Calculated properties

Calculations on AlInP₂(100) [P4̄m2] [zincblende (110)]/ZnSe(110) [F4̄3m] with r2SCAN+rVV10 with HSE06 band edges yield an Ev(AlInP₂) - Ev(ZnSe) of 0.39 eV and an Ec(AlInP₂) - Ec(ZnSe) of 0.23 eV.
Calculations on Im-3m W(110) on P4/nmm SnO(001) with r2SCAN+rVV10 (remark: this method failed a lab check: work of separation) yield an interfacial work of separation of 1.62 J m⁻².
With r2SCAN+rVV10 with HSE06 band edges, we obtain for P-3m1 Sc2C(10-10) on P2/c GdTaO4(001) (remark: this method failed a lab check: a barrier's change between two metals on one substrate; 4f levels left out) an electron barrier height of 0.60 eV and a hole barrier height of 5.01 eV.
Calculations on Pnma SrZnO2(001) on P21/c Bi2O3(010) with r2SCAN+rVV10 with HSE06 band edges yield an Ev(SrZnO₂) - Ev(Bi₂O₃) of -0.43 eV.
With r2SCAN with HSE06 band edges, we obtain for CaAu5 on Ge(110) (remark: this method failed its lab check) an electron barrier height of 0.62 eV and a hole barrier height of 0.03 eV.
Calculations on the MgS–ZnS₀.₇₅Te₀.₂₅ heterointerface on a (001) ZnS₀.₇₅Te₀.₂₅ substrate with HSE06 + SOC yield an Ec(ZnS₀.₇₅Te₀.₂₅) - Ec(MgS) of -0.448 eV, an Ev(MgS) - Ev(ZnS₀.₇₅Te₀.₂₅) of -1.834 eV, a calculated bandgap of MgS of 4.556 eV and a calculated bandgap of ZnS₀.₇₅Te₀.₂₅ of 2.274 eV.
Calculations on the KNbO₃–KNb₀.₅Sb₀.₅O₃ heterointerface on a (001) NaNbO₃ substrate with a dielectric-dependent hybrid + SOC yield an Ev(KNbO₃) - Ev(KNb₀.₅Sb₀.₅O₃) of 0.572 eV, a calculated bandgap of KNbO₃ of 2.996 eV and a calculated bandgap of KNb₀.₅Sb₀.₅O₃ of 5.080 eV.
With r2SCAN with hybrid band edges, we obtain for the a-Hf₀.₇Ga₀.₃O₁.₅₉N₀.₁₈–GaN interface (remark: a learned potential made the glass) a valence band offset (barrier for holes from GaN into Hf₀.₇Ga₀.₃O₁.₅₉N₀.₁₈) of 0.417 eV.
Calculations on amorphous SiO2/largely crystalline HfO2 with an oxide layer of 75% Dy and 25% Ba with r2SCAN with HSE06's opening (remark: a learned potential made the glass; 4f levels left out) yield a calculated Eg(slab) of 4.975 eV.
With dielectric-dependent PBE0, we obtain for the a-Ti₀.₉B₀.₁O₁.₉₅–4H-SiC interface (remark: a learned potential made the glass) a calculated gate dielectric bandgap of 4.667 eV.
Calculations on a HfNi₂Si₂/Si(001) Schottky junction with DFT (r2SCAN) yield a γ_int of 1.29 J m⁻².
Calculations on AuIn2 on BAs(001) with r2SCAN with HSE06 band edges (remark: this method failed its lab check) yield an electron barrier height of 1.34 eV and a hole barrier height of 0.43 eV.
Calculations on a Hf₃Si₂/Si(111) Schottky junction, with F segregated at the interface with r2SCAN with HSE06 band edges (remark: this method failed its lab check) yield an electron barrier height of 0.33 eV and a hole barrier height of 0.79 eV.
With r2SCAN+rVV10 with HSE06 band edges, we obtain for 4H SiC(101̄0)/CaSO₄(001) [Cmcm] an Ev(SiC) - Ev(CaSO₄) of 3.23 eV and an Ec(SiC) - Ec(CaSO₄) of -1.84 eV.
With r2SCAN with HSE06 band edges, we obtain for a ZrH/β-Ga₂O₃(001) Schottky junction (remark: this method failed its lab check) an electron barrier height of -0.16 eV and a hole barrier height of 4.34 eV.
Calculations on a Hf₃Si₂/ZnSe(110) Schottky junction with DFT (r2SCAN) yield a γ_int of 0.33 J m⁻².